According to DFT-r2SCAN, a dilute Si solute in IrPdB (Fdd2) (remark: it replaces B; with a chemical potential of -0.81 eV for the replaced atom) has a solution enthalpy referenced to the pure solute element of -1.16 eV. According to DFT-HSE06, the C self-interstitial in Al₃BC₃ (#185) has an ε(2+/+) − Ev of 0.49 eV, an Ec − ε(2+/+) of 2.08 eV, an ε(+/2-) − Ev of 1.12 eV and an Ec − ε(+/2-) of 1.45 eV.